HSE06 ΔSCF on r²SCAN+rVV10 geometries run on amorphous Al2O3 with 7.2 F per nm², Cl atom (bonded to Ti, and to Al of the surface; Cl-Ti 2.66 Å, Cl-surface Al 2.30 Å) of intact adsorbed TiCl4, coverage 0.90 per nm² (remark: its lab check passed, but had no case like this; one small patch, and a learned potential made the glass; the surface is metastable, as it has a lower form; partly dissociated, with a bond stretched by over 18%; a bond of the surface opens) finished: Cl 2p3/2 XPS binding energy referred to the vacuum level of the surface before adsorption and calibrated to a single measured peak = 206.09 eV
PBE0-D4//rev-vdW-DF2 run on solid Cu(C11H19O2)(C8H18Si2) (C11H19O2 has SMILES CC(C)CC(=O)C=C([O-])C(C)(C)C, C8H18Si2 has SMILES C[Si](C)(C)C#C[Si](C)(C)C), molecular solid crystallizing in P21/c, primitive cell containing 4 formula units (remark: the same calculation in rev-vdW-DF2 missed its lab check on differences between like compounds; melting and decomposition are ignored; this method overstates metal-organics' vapor pressures, on average over tenfold; a very soft mode may overstate the entropy and pressure) finished: log₁₀(P_sat/Pa) at 25 °C = -0.8, log₁₀(P_sat/Pa) at 75 °C = 2.3, log₁₀(P_sat/Pa) at 125 °C = 4.6, log₁₀(P_sat/Pa) at 175 °C = 6.3, solid–vapour equilibrium temperature at 1 Torr = 345 K
r²SCAN with semicore states run on amorphous Ga-Zn-O with Ga:Zn = 1:2, O atom (bonded to 1 Ga and 2 Zn at 1.78 to 1.96 Å), defect-free quenched configuration #2 (remark: such values missed their lab check; a learned potential made the glass) finished: ¹⁷O quadrupole coupling constant (C_Q) = 5.51 MHz
RPBE on rescaled r²SCAN geometries run on AlIr (space group Pm-3m), free-standing (110) nanofilm (thickness 1.91 nm), conduction along [1-10] at 300 K, 9 atomic planes thick (remark: not checked against measurements) finished: ballistic conductance per unit width = 6.81 G₀/nm, Sharvin conductance per unit cross section G_Sh/A = 0.274 ×10¹⁵ S/m², ballistic conductance per unit area normalised by its bulk value = 0.852, bulk-normalized conductivity (CRTA, same τ as bulk) = 0.751